First-principles data

(100) ZnHgTe2 surface (Pna2_1), 3.8 Å slab; HSE06; specific surface energy: 0.14 J/m²
Sn2Au3Pd4 (C2/m); PET-OMAD-S (machine-learned potential); enthalpy of formation: -0.35 eV atom⁻¹
(11-20) Co3RhRu2 surface (P3m1), 6.6 Å slab; GGA-PBEsol; magnetic moment per atom: 0.88 Bohr magnetons per atom
AlCu3Ni4 (Pmm2), neutral Ni-on-Cu antisite defect (site 2 of 3), 32-atom simulation cell, with respect to the elemental phases; r²SCAN; ΔE_f: -0.24 eV
(100) Hg5Se3Te2 surface (Imm2), 8.9 Å slab; r²SCAN (remark: doubtful: the cells may differ in a second way, such as a distortion that only some of them made, so their differences needn't come from the stated change); electron affinity: 4.45 eV
(11-20) GaInAsSb surface (P3m1), 4.3 Å slab; GGA-PBEsol; calculated band gap E_g: 1.48 eV
Hf3PdNi2Al3 (P-62m); r²SCAN; electronic DOS in a window of about ±0.2 eV centered on the Fermi energy: 0.355 states/eV per atom
Nb3Se4 (P6_3/m), As-on-Nb substitution, 1 out of 12; HSE06; electronic DOS in a window of about ±0.4 eV centered on the Fermi energy: 0.284 states/eV per atom
Co2IrTi3 (P-3m1), Rh-on-Co substitution (site 2 of 3), 1 out of 12; GGA-PBEsol; substitution energy: -0.56 eV
(110) Ru2BaO8 surface (C2/m), 14.1 Å slab; r²SCAN; calculated band gap E_g: 0.00 eV
(110) MgAgAs-type PtLuSb surface, 9.1 Å slab; r²SCAN (remark: doubtful); work function φ: 3.67 eV
Al3Ti5 (Fmmm); r²SCAN; volume per atom: 16.4 Å³/atom
Sc4TiAs5, (100) film, about 8 Å thick ({310} on the underlying cubic axes), with Hf for the outermost Sc; MS0; work function φ: 3.94 eV
La5InAl4 (P4/mmm), neutral La vacancy (site 3 of 3), 40-atom cell; HSE06; electronic DOS in a window of about ±0.4 eV centered on the Fermi energy: 0.455 states/eV per atom
Ag5Hf (P4/mmm); GGA-PBEsol; bulk modulus B: 119 GPa
Cd3SSeTe (Imm2), (100) surface, 4.4 Å film; r²SCAN; electron affinity: 3.59 eV
Nb3Ti3C2N4 (Pm), neutral C vacancy (next to 4 Nb and 2 Ti), 24-atom simulation cell, with respect to the elemental phases; PET-OMat-S (machine-learned potential); ΔE_f: 0.44 eV
GaInSc2N4 (Pmmm), P-on-N substitution (next to 2 In and 4 Sc), 1 out of 16; LDA; calculated energy separation between the highest filled and lowest empty states: 0.000 eV
(100) PtTe5 surface (P2/m), 5.1 Å slab; GGA-PBEsol; electronic DOS in a window of about ±0.2 eV centered on the Fermi energy: 0.428 states/eV per atom
Nb4BaO6 (P4/mmm); HSE06; electronic DOS in a window of about ±0.4 eV centered on the Fermi energy: 0.164 states/eV per atom
Al6N5As (R3), Si-on-As substitution, 1 out of 4; HSE06; calculated maximum bandgap in the neighbourhood of the Fermi energy: 1.708 eV; calculated energy separation between the highest filled and lowest empty states: 1.107 eV; cell spin magnetic moment: 1 μ_B; largest atomic spin magnetic moment: 0.245 μ_B
(010) Bi2In2Ba2P surface (C2/m), 10.8 Å slab; HSE06; work function φ: 3.49 eV
NiCu3Te2Se2 (Cmm2); GGA-PBEsol; longitudinal acoustic velocity (polycrystalline average): 2.696 km/s; transverse elastic wave velocity in the polycrystal: 1.406 km/s; elastic Debye temperature θ_D: 170.7 K
KCs5H4F2 (C2/m); r²SCAN; enthalpy of formation: -1.12 eV atom⁻¹
SnPtMg4 (R-3m), In-on-Mg substitution (10-fold site), dopant: In, 6.25%; r²SCAN (remark: doubtful: the k-mesh, or the interpolation on it, may be too coarse); electronic DOS in a window of about ±0.4 eV centered on the Fermi energy: 0.347 states/eV per atom
(100) VTiN surface (P2_1/c), 10.0 Å slab; LDA; work function φ: 3.33 eV
(11-20) Co5Ir2 surface (R-3m), 5.2 Å slab; GGA-PBEsol; work function φ: 4.81 eV
(311) InPd3 surface (Pm-3m), 6.0 Å slab; vdW-DF-C09 (remark: doubtful: it includes the strain energy of another functional's geometry); specific surface energy: 1.89 J/m²
MnTiHfMg3N6 (C2); LAK; hole effective mass (harmonic mean over directions): 0.621 m_e; largest atomic spin magnetic moment: 3.004 μ_B
Al9MoNbTa (Fmm2), neutral H at an interstitial site, 36-atom simulation cell, with respect to the elemental phases; r²SCAN+SOC (remark: doubtful: it includes the strain energy of another functional's geometry); ΔE_f: 1.16 eV
K6H4ClF (C2/m); r²SCAN; effective mass of electrons: 0.55 m_e
BaLa2Se3 (P-3m1), (10-10) surface, 3.8 Å film; r²SCAN; specific surface energy: 1.02 J/m²